DFT (r2SCAN) run on SnO (tin monoxide) (P2₁3), (100)-oriented surface finished: surface energy γ = 0.45 J m⁻²
phonons alone in r2SCAN, at 300 K run on ScCuAu (Cmcm) finished: electronic mean free path ℓ at T = 300 K calculated with r²SCAN = 10.1 nm
r2SCAN+rVV10 run on CuMg₂Se₆ (Pbca) (remark: the magnetic order is undecided) finished: largest local moment = 0.07 μB, magnetisation μ0M = 0.01 T, absolute DOS spin polarization at EF = 7 %, ferromagnetic stabilization energy relative to the lowest competing magnetic order = 1 meV per magnetic atom
Boltzmann equation in PET-MAD, on a structure that the potential relaxed and DFT didn't run on K₂Sr₆Cd₇Ge₃₉ (R3), temperature: 300 finished: coherence fraction κC/κL at 300 K (MLIP, BTE) = 72.84 %, four-phonon scattering fraction for heat-carrying phonons at 300 K (BTE, MLIP) = 15.4 %, phonon MFP at 50% of cumulative κL at 300 K from the Boltzmann transport equation with an MLIP = 1.8 nm, phonon thermal conductivity along a at 300 K from the BTE with MLIP force constants = 0.32 W m-1 K-1, lattice thermal conductivity κb at 300 K from BTE calculations with an ML potential = 0.32 W m-1 K-1, c-axis lattice thermal conductivity at 300 K from the Boltzmann transport equation with a machine-learned potential = 0.32 W m-1 K-1
HSE06, on the structure from r2SCAN+D4 run on PtSe₂ (platinum diselenide) (R3̄m) finished: ε∞ (HSE06) = 13.03
DFT (r2SCAN) run on Co₃Mn₁₀N₁₃ (C2/m) finished: density = 6.57 g/cc, decomposition energy ΔEd (compound minus competing phases) = 48 meV atom⁻¹, atomization energy per atom = 4.59 eV atom⁻¹, DOS(EF) = 0.23 per eV per atom
Boltzmann equation in r2SCAN+rVV10 run on ZrSn₂Se₄ (R3̄m) finished: off-diagonal fraction κOD/κL at 300 K (BTE, r2SCAN) = 1.53 %, ⟨Γ/ω⟩ (phonon BTE, r2SCAN, 300 K) = 1.35 %
Meep, on r2SCAN run on Pd5Ga2O8 (C2/m) finished: wire-grid polarization extinction ratio (PER) at 193 nm = 31.4 dB, transmittance of the wire-grid polarizer at 193 nm = 28 %
DFT (r2SCAN) run on Hf2ZrB2C2 (R-3m) finished: volume = 11.6 Å3/atom
DFT (PBEsol) run on Hf₂NH₂ (P3̄m1) finished: heat of formation = -1.10 eV atom⁻¹
DFT (r2SCAN) run on Mg₄SiAs (Cmmm), (311)-oriented surface finished: electron work function = 3.80 eV
r2SCAN+rVV10 run on Tl₃SbS₃ (R3m), (123̄2)-oriented surface finished: surface energy γ = 0.35 J m⁻²